First-principles data

| crystal | space group | theory | E_form [eV per atom] |
|---|---|---|---|
| AlSi2S | R-3m | hybrid DFT (HSE06) | -0.49 |